crystal & functional & remark & activation energy from the adsorbed reactant [eV] \\
\hline
MoO(C2H5)Cl3(ads) → MoO(C2H4)Cl3(ads) + H(ads) on the Mo(110) surface & r²SCAN+rVV10//rev-vdW-DF2 & the same calculation in rev-vdW-DF2 missed its lab check; only an estimate, as no saddle converged; the top lies below the separated reactants or products & -0.11 \\